DFT results

We ran PW6B95-D3(BJ)//ωB97X-D3(BJ) on the post-reaction complex of the ligand exchange IrF6 + SiH2Cl2 → IrHF5 + SiHCl2F in the gas phase (on the quartet potential energy surface) (remark: not checked against measurements; strong spin-orbit coupling is left out) and found that its enthalpy minus the summed enthalpies of the isolated reactants, all at 298 K is -162.4 kJ mol⁻¹. When the anation of [Ru(H2O)6]³⁺ by CH3O3S⁻ in aqueous medium to yield [Ru(CH3O3S)(H2O)5]²⁺ and H2O (ligand, in any protonation state: methanesulfonate) is calculated with LC-ωPBE-D3(BJ)/SMD//B3LYP-D4 with no outer waters (remark: the same calculation in ωB97M-V/SMD missed its lab check; the method's mean absolute error on like measurements is 8.8 log units), the log10 K_assoc at T = 25 °C is 6.3.